| Compound | Space group | Functional | Result |
|---|---|---|---|
| orthorhombic Tm2Te3 (thulium(III) telluride) | Fddd | r²SCAN+rVV10 | volume 33.0 Å^3/atom |
| KBBr4 | Pmn21 | DFT-PBE | E_form -0.95 eV per atom |
| cubic Y2Er6Se7 | Fm-3m | DFT-r2SCAN | theoretical density 7.95 g/cc; E_compound − E_competing phases 23 meV atom⁻¹; N(E_F) 0.70 per eV per atom |
| monoclinic Sr3P2S8 | Cm | r²SCAN+rVV10 | E_form -1.40 eV per atom |
| orthorhombic GaMn | Pmma | DFT-r2SCAN | volume 14.3 Å^3/atom |
| SnIrSe | P21/c | DFT-PBE | E_form -0.39 eV per atom |
| DyRh2In | Fm-3m | DFT-PBE | E_form -0.73 eV per atom |
| monoclinic MnZnGe2O6 | C2/c | r²SCAN+U+rVV10 | E_form -1.90 eV per atom |
| ScOsGa2 | P4/mmm | DFT-r2SCAN | largest atom-resolved magnetic moment 0.39 μB; magnetisation μ_0M 0.10 T; modulus of the electron spin polarization P(E_F) 26 %; FM stabilisation energy against the most favourable competing order 0.2 meV per magnetic atom |
| hexagonal GaCdY | P63mc | DFT (LDA) | theoretical band gap E_g 0.00 eV |
| triclinic Eu2PO3N | P-1 | r²SCAN+rVV10 | theoretical density 6.85 g/cc; E_compound − E_competing phases 73 meV atom⁻¹; atomisation energy per atom 5.68 eV per atom |
| rhombohedral CoZnF6 | R-3 | r²SCAN+U | theoretical density 4.40 g/cc |
| orthorhombic MnK3As2 | Ibam | DFT-r2SCAN | largest atom-resolved magnetic moment 3.91 μB; magnetisation μ_0M 0.24 T; modulus of the electron spin polarization P(E_F) 100 %; FM stabilisation energy against the most favourable competing order 28 meV per magnetic atom |
| orthorhombic MoPO4 | Cmcm | r²SCAN+U | theoretical smallest direct band-gap energy E_g,dir 3.81 eV |
| monoclinic SbO2F | C2/m | r²SCAN+rVV10 | E_form -1.72 eV per atom |
| trigonal YCaCsCl6 | P-31c | DFT-PBE | volume 37.6 Å^3/atom |